Formula; Symmetry; Theory; Remark; Result
Li2Cu2US4; No. 12; r2SCAN; -; average electron effective mass 8.60 m_e
CuSbOTe; Pbcm; r2SCAN; -; DOS at the Fermi level 0.040 per eV per atom
Ni2CrV3(PO4)6; No. 1; HSE06; -; "size of the largest magnetic moment inside any chromium atomic sphere 2.41 μ_B; size of the largest magnetic moment inside any nickel atomic sphere 1.78 μ_B; size of the largest magnetic moment inside any vanadium atomic sphere 1.50 μ_B"
Rb3Fe2H9; No. 194; r2SCAN; -; "V_zz at the Fe nucleus 5.04 ×10²¹ V/m²; η of the EFG at Fe 0.84"
BaRh4S8; No. 12; r2SCAN; -; "⟨V_Bader⟩(Ba) 25.1 Å^3; ⟨V_Bader⟩(Rh) 14.1 Å^3; ⟨V_Bader⟩(S) 19.5 Å^3"
Na6IrO6(O2); No. 2; r2SCAN; -; "5d-projected local density of states at the Fermi level per eV per iridium atom 1.40; 2p-projected local density of states at the Fermi level per eV per oxygen atom 0.33"
Pd3Cu4Au2; C2/m; r2SCAN; -; "ħω_p (intraband, unscreened) 5.88 eV; minimum unscreened ħω_p over polarizations 5.14 eV; plasmonic FOM (−Re ε/Im ε) at 633 nm 0.55; solar absorptance of an opaque sample 33 %; luminous transmittance of a 10 nm thick film 28 %; width of the photon-energy range with hyperbolic dispersion 0.00 eV"
HfTi2Se4; No. 12; r2SCAN; -; "shear modulus μ 41.4 GPa; Young modulus 103 GPa; Poisson's ratio (μ) 0.24; volumetric mass density 6.64 g/cc; bulk modulus 64.2 GPa; universal anisotropy 0.43"
Nd4Si2O7Se3; No. 141; r2SCAN; 4f levels left out; calculated minimum direct band gap 2.87 eV
C12H10Cu3N36O2; P-1; r2SCAN+rVV10; -; "single-crystal elastic constant C24 -7.4 GPa; single-crystal elastic constant C25 7.3 GPa; single-crystal elastic constant C26 -10.0 GPa; single-crystal elastic constant C34 17.6 GPa; single-crystal elastic constant C35 26.5 GPa; single-crystal elastic constant C36 -6.8 GPa"
Li3PaI7; No. 8; r2SCAN+rVV10 shifted to the HSE06 gap; -; "refractive index at 589 nm at 12° to the c axis 1.86; refractive index for 589 nm light polarised at an angle of 28° to the a-axis 1.87; refractive index n_b at 589 nm 1.90"
YFeSn2; P-1; r2SCAN; metallic, and in good metals electrons carry most of the heat; "B/G 2.99; speed of sound (longitudinal) 3.69 km s⁻¹; v_t 1.77 km s⁻¹; Debye-averaged speed of sound 2.00 km s⁻¹; Debye temp. 208 K; κ_min 0.49 W m-1 K-1"